Calculated properties

PBEsol gives the fcc Ir(111) / 4 atomic planes of W2N (fcc metal with ordered N in half of its octahedral holes)(001) / fcc Ir(111) junction (films in order from the bottom, supercell of 15/5/15 surface cells, strained ≤ 2.8% to match, close-packed rows of each film at 4° then 4° to those of the film below, no misorientation between the two leads) (remark: the same calculation in r2SCAN missed its lab check; an idealized interface; a layer is distorted or partly rebuilt) a work of adhesion between the W$_{2}$N and the upper Ir of 4.73 J m⁻². rev-vdW-DF2 gives cyclo-CCHCHCHCH adsorbed on Mo(321) a Bader net charge Q$_{ads}$ of -0.84 e, a work function shift on adsorption at 1 adsorbate per 1.11 nm² of -0.13 eV and a highest harmonic vibrational frequency of the adsorbate of 3122 cm-1.